Task: estimate the r2SCAN result for monoclinic BiLaO₃ [C2/c, monoclinic].
Answer: powder SHG coefficient 0.00 pm/V and maximum SHG coefficient d for parallel pump and harmonic polarizations 0.00 pm/V

Q: What does r2SCAN+rVV10 give for orthorhombic Pt₃Rb₂S₄ [Fmmm, orthorhombic] (evaluated at temperature T = 300 K)?
A: The median speed of heat-carrying phonons along the highest-κ direction is 1.3 km s⁻¹ and the median lifetime of phonons carrying heat along the best-conducting direction is 8.6 ps.

Q: What does r2SCAN+rVV10 give for monoclinic InCuTeS [Cc, monoclinic]?
A: The energy above hull (E_hull) is 23 meV per atom, the E_coh is 3.55 eV atom⁻¹, the density is 5.61 g/cm³ and the formation energy with SOC is -0.456 eV atom⁻¹.

Q: What does r2SCAN with spin–orbit coupling give for electrons in Ag2MgSnS4 [I-4]?
A: The thermopower S with 1e+18 carriers/cm³ at 900 K is -446 μV K⁻¹, the thermopower S with 1e+19 carriers/cm³ at 900 K is -254 μV K⁻¹ and the thermopower S with 1e+20 carriers/cm³ at 900 K is -101 μV K⁻¹.

Task: estimate the r2SCAN+rVV10 and r2SCAN result for Al5Sb3Se3 [Pmm2].
Answer: stiffness coefficient c11 91.4 GPa, stiffness coefficient c12 11.7 GPa, stiffness coefficient c13 25.3 GPa, stiffness coefficient c22 90.9 GPa, stiffness coefficient c23 27.5 GPa and stiffness coefficient c33 55.4 GPa

Task: estimate the r2SCAN with spin–orbit coupling result for electrons in rhombohedral GaCdPS [R3m, rhombohedral].
Answer: thermopower S with 1e+18 carriers/cm³ at 900 K -390 μV K⁻¹, thermopower S with 1e+19 carriers/cm³ at 900 K -206 μV K⁻¹ and thermopower S with 1e+20 carriers/cm³ at 900 K -113 μV K⁻¹

Q: What does r2SCAN give for the Si 2p core level of triclinic PdNi₇Si₈ [P1̄, triclinic] (reference: silicon, in space group 227)?
A: The binding energy E_B (E_F = 0) is 99.39 eV, the ΔBE is 0.60 eV, the core-level binding energy shift due to initial-state effects is 0.98 eV and the final-state screening contribution to the chemical shift is -0.38 eV.

Q: What does HSE06 give for the Zr 3d5/2 core level of β-ZrSi?
A: The binding energy E_B (E_F = 0) is 178.15 eV.

Q: What does r2SCAN give for Sr3Al2Si2 [Immm]?
A: The first moment of the normalized strontium partial phonon density of states is 104 cm^-1, the first moment of the normalized aluminum partial phonon density of states is 245 cm^-1 and the first moment of the normalized silicon partial phonon density of states is 218 cm^-1.

Task: estimate the HSE06 result for AgSO3 [P21/c].
Answer: high-frequency dielectric constant 2.77, index of refraction 1.66, double refraction 0.030, normal-incidence reflectance below the band gap 0.062 and α_el 6.74 Å³ per formula unit

Q: What does r2SCAN give for the O 1s core level of α-quartz GeO₂ (reference: IrO2, in space group 136)?
A: The E_B referred to the valence-band maximum (VBM) is 528.69 eV, the ΔBE is -1.31 eV, the core-level binding energy shift due to initial-state effects is -3.69 eV and the final-state screening contribution to the chemical shift is 2.38 eV.

Task: estimate the r2SCAN+rVV10 result for rhombohedral RhTb₇Br₁₂ [R3̄, rhombohedral] (remark: has imaginary modes; without LO-TO splitting).
Answer: highest phonon wavenumber at q = 0 (without LO–TO splitting) 222 cm^-1

Task: estimate the r2SCAN result for 8H perovskite Ru₃Ba₄NaO₁₂ (evaluated at temperature T = 600 K).
Answer: lattice heat conductivity 1.2 W m⁻¹ K⁻¹, lattice thermal conductivity κ_pure of isotopically pure material 1.2 W m⁻¹ K⁻¹, κ_lat (grain size 100 nm) 1.1 W m⁻¹ K⁻¹, lattice thermal diffusivity α_L 0.42 mm²/s, C_V per unit volume 2.78 MJ/(m³ K) and anharmonic linewidth/frequency (heat-capacity-weighted, %) 5.5

Q: What does r2SCAN give for monoclinic Ru₂MgSr₆O₁₂ [C2/m, monoclinic] (evaluated at temperature T = 600 K)?
A: The lattice thermal conductivity κ_L in the a direction is 1.8 W m⁻¹ K⁻¹, the lattice contribution to the b-axis thermal conductivity is 2.1 W m⁻¹ K⁻¹ and the κ_ph ∥ c is 1.9 W m⁻¹ K⁻¹.

Q: What does PBEsol with spin–orbit coupling give for rhombohedral CuPtBa₂ [R3m, rhombohedral]?
A: The intrinsic resistivity at 300 K is 43 μΩ·cm.

Q: What does r2SCAN+rVV10 give for MgB [R-3m]?
A: The Mg root mean square displacement (1D RMSD) at 0 K is 0.055 Å and the B root mean square displacement (1D RMSD) at 0 K is 0.055 Å.

Task: estimate the PBEsol result for Ca2Ni7P4 [Pmn21].
Answer: phonon cutoff energy 54 meV

Q: What does r2SCAN+U give for Ag2CuFeO4 [P2/m] (at 300 K)?
A: The heat-carrier mean free path (median) is 54 nm, the thermal-conductivity-weighted median phonon group velocity is 3.6 km s⁻¹ and the median relaxation time of heat-carrying phonons is 21 ps.

Q: What does HSE06 with spin–orbit coupling give for chalcopyrite CdGeAs2 [I-42d]?
A: The equilibrium electron-hole pair density of the undoped crystal at 300 K is 3.1e+13 cm^-3, the equilibrium electron-hole pair density of the undoped crystal at 600 K is 2.1e+16 cm^-3 and the equilibrium electron-hole pair density of the undoped crystal at 900 K is 2.7e+17 cm^-3.

Task: estimate the r2SCAN with spin–orbit coupling result for electrons in gamma-Zn₃P₂O₈.
Answer: thermopower S with 1e+18 carriers/cm³ at 600 K -479 μV K⁻¹, thermopower S with 1e+19 carriers/cm³ at 600 K -284 μV K⁻¹ and thermopower S with 1e+20 carriers/cm³ at 600 K -113 μV K⁻¹

Task: estimate the r2SCAN result for monoclinic Pt₃Mg₂O₈ [C2/m, monoclinic] (evaluated at temperature T = 300 K).
Answer: heat-carrier mean free path (median) 130 nm, thermal-conductivity-weighted median phonon group velocity 2.9 km s⁻¹ and median relaxation time of heat-carrying phonons 36 ps

Q: What does HSE06 give for monoclinic SnFeLaCaO₆ [Pc, monoclinic]?
A: The high-frequency dielectric constant is 4.42, the index of refraction is 2.10, the double refraction is 0.016, the normal-incidence reflectance below the band gap is 0.126 and the α_el is 15.8 Å³ per formula unit.

Q: What does HSE06 with spin–orbit coupling give for holes in orthorhombic AlGaCa₂O₅ [Ima2, orthorhombic]?
A: The maximum power factor per unit relaxation time (PF/τ) at 300 K is 8.2 ×10¹⁰ W/(m K² s), the maximum power factor per unit relaxation time (PF/τ) at 600 K is 16 ×10¹⁰ W/(m K² s) and the maximum power factor per unit relaxation time (PF/τ) at 900 K is 24 ×10¹⁰ W/(m K² s).

Task: estimate the PBEsol on HSE06 bands result for electrons in 1T-ZrS₂.
Answer: 300 K drift mobility 30 cm²/Vs, weighted mobility μ_w at 300 K 89 cm²/Vs, diffusion constant at 300 K 0.78 cm²/s, momentum relaxation time at 300 K 12 fs, percentage of resistivity due to acoustic-phonon scattering, rounded to the nearest 5 percent 10 and m*_cond(300 K) 0.73 m₀